Crystal; Space group; System; Theory; Calculated band gap [eV]
Sb2Se2Te; R-3m; -1% uniaxial strain along [0001]; HSE06+D3(BJ); 0.49